Simulation summary

crystal; symmetry; system; functional; remark; result
amorphous oxide of Ga and Zn in the atomic ratio 1:5; -; "O atom (of a hydroxyl; neighbours Zn at 2.01 Å (which has 4 O), Zn at 2.03 Å (4 O), Zn at 2.07 Å (4 O); H at 0.968 Å; 0.97 Å from the defect) at interstitial H (charge +1; as a hydroxyl; nearest metals Zn at 2.3 Å, Zn at 2.5 Å, Zn at 2.5 Å, Zn at 2.6 Å and Zn at 2.7 Å), broadened by 1 eV, energy scale aligned to the experimental peak of ZnO"; LAK with a full core hole on r²SCAN geometries; "such values missed their lab check; a learned potential made the glass"; "X-ray absorption onset E_onset at the O K edge (0.25 Mb criterion) 533.71 eV; center of gravity of the O K-edge absorption from 528 to 548 eV 539.43 eV; 1st peak energy in O K-XANES (of 2 peaks) 536.2 eV; O K-edge NEXAFS peak energy (2nd peak out of 2) 537.7 eV"
single rhodium solute atom on a substitutional site 1.8 Å below the (100) surface of iridium; -; -; RPBE on rescaled rev-vdW-DF2 geometries; "the same calculation in rev-vdW-DF2 missed its lab check on pure metals; the real surface reconstructs, unlike this one"; "substitution energy of Rh for Ir relative to bulk Rh and bulk Ir -0.05 eV; E_segr from a like site at 3.8 Å depth to this site (negative if exothermic) 0.04 eV"
amorphous Ga-Zn oxide (Ga:Zn = 5:1); -; "O atom (bonded to 2 Ga and 1 Zn; 2.93 Å from the defect) at interstitial H (charge -1; as H on metal; nearest metals Zn at 1.7 Å, Ga at 1.7 Å, Zn at 2.5 Å, Ga at 2.9 Å and Ga at 3.1 Å)"; r²SCAN; "not checked against measurements; a learned potential made the glass; usually not the lowest form at this charge; without the cell's charged background, about 0.2 eV higher per unit of positive charge; with the core hole its sign may differ"; "initial-state O 1s core-level shift (CLS) from the mean O binding energy in the defect-free film -0.14 eV; initial-state O 1s core-level shift (CLS) from the same atom's binding energy in the pristine structure -0.01 eV"
HCOO adsorbed on Mo(110) precovered with 1.7 (CH3)3CN per nm²; -; 1.75 nm² cell; optB88-vdW//rev-vdW-DF2; the same calculation in rev-vdW-DF2 missed its lab check on clean surfaces; formation energy referenced to gas-phase H₂O, CH₄ and H₂ -0.39 eV
zinc-blende ZnS; F-43m; interstitial Si; HSE06; "a lower state may be missing; the guest may have taken a host atom's site; the host's gap may be too narrow; this method missed its lab check"; "charge-state transition level (2+/0) referenced to the VBM 1.94 eV; charge-state transition level (2+/0) under the CBM 1.43 eV"
GaAl3P4; P-43m; Ce on Al's site, an ordered alloy; DD-RSH-CAM; "less sure for a partly filled d or f shell; a charge may not be stable; not checked against measurements"; "charge-state transition level (1+/0) referenced to the VBM 0.11 eV; charge-state transition level (1+/0) under the CBM 2.35 eV"
α-cristobalite SiO2(101) with 4.9 single silanols per nm²; -; band of the Mo-C stretch of C bonded to Mo and O (one mode per cell) at the reacting site after the step Mo(CO)6 → Mo(CO)5* + CO, 1.6 nm² cell; rev-vdW-DF2; the product may have lower forms; mean length of the bonds involved in the stretch 1.970 angstrom
wurtzite AlN co-doped with Ca (16.7% of cation sites) and Si (16.7% of cation sites); -; (0001) film, equibiaxial strain +1%, one SQS realization (Al₃₂Ca₈Si₈N₄₈), lowest unconstrained path found for polarization switching in 48 f.u.; r²SCAN; not checked against measurements; switching barrier Eb 67.1 meV per formula unit
gas-phase ligand-exchange intermediate (reactants TaH₂Cl₃ + BH₃, products TaH₃Cl₂ + BH₂Cl); -; on the singlet surface, new bonds made with the old ones still present; ωB97M-V//ωB97X-D3(BJ); not checked against measurements; relative enthalpy at 298 K (vs. separated reactants) -84.3 kJ mol⁻¹
ruthenia; P4₂/mnm, No. 136; P interstitial migration, fastest diffusion direction, in the (001) plane, p(PH₃) = p(H₂) = 1 bar, assuming a dilute solution and no compound formation; RPBE + harmonic transition-state theory on rescaled r²SCAN geometries and vibrations; "not checked against measurements; run without spin, though r2SCAN would give the crystal moments; one saddle of the network is mostly a move of host atoms, with an assumed prefactor; a lower path may have been missed; beyond the dilute limit, so only a formal value"; "base-10 logarithm of the permeability in atoms per meter per second at 400 °C 7.0; base-10 logarithm of the permeability in atoms per meter per second at 800 °C 12.8"
amorphous In-Ga-Zn-O (In:Ga:Zn = 1:3:6); -; "O atom (bonded to 1 In, 2 Ga and 1 Zn; 2.99 Å from the defect) at an O vacancy with one H 2.9 Å away (charge -1; as H on metal; the missing O was bonded to 1 Ga and 2 Zn; the metals nearest to the vacant site are Ga at 1.5 Å, Zn at 1.7 Å, Zn at 1.8 Å, Zn at 2.7 Å and Ga at 3.3 Å)"; HSE06 on r²SCAN geometries; "such values missed their lab check; a learned potential made the glass; metals trap two of the electrons, and in HSE06 such forms are almost never as stable as charge +1"; NQCC C_Q for ¹⁷O 3.82 MHz
the reaction TiCpCl3* → Ti(cyclo[CCHCHCHCH])Cl3* + H* on Si-terminated C54-TiSi2(111) precovered with 5.1 I per nm²; -; 1.36 nm² cell; rev-vdW-DF2; "this method missed its lab check on clean surfaces' barriers; the barrier may be too high, as the path starts above the reactants' lowest state; the surface itself rearranges; the layer rearranges into a higher form than its reference, and a lower one may exist"; "activation barrier relative to the adsorbed reactant 1.61 eV; apparent activation barrier, referenced to the gas-phase reactant 1.03 eV; ΔΔE_TS (covered − clean, each vs. gas phase) 0.67 eV"